DFT results

We ran optB88-vdW//rev-vdW-DF2 on the reaction between adsorbed Al(CH3CH(CH2)CH3)3Cl and adsorbed TiCl3 that yields adsorbed Al(CH3CH(CH2)CH3)2Cl and adsorbed Ti(CH3CH(CH2)CH3)Cl3 on the Al-terminated (110) surface of Al3Ti (remark: the same calculation in rev-vdW-DF2 missed its lab check; only an estimate, as no saddle converged) and found that its reaction barrier referenced to the separately adsorbed reactants is 0.65 eV. When a single Rh adatom on suspended graphene containing a divacancy with its 4 edge atoms alternately replaced by N and O (at the transition state for crossing the sheet) is calculated with r²SCAN+rVV10, the normal distance to the central plane of the 2D layer is 0.85 Å, the net atomic charge of Rh from Bader analysis is 0.73 e, the d_min(Rh–N) is 2.04 Å, the d_min(Rh–O) is 2.14 Å and the ΔE_def(sheet) is 0.52 eV.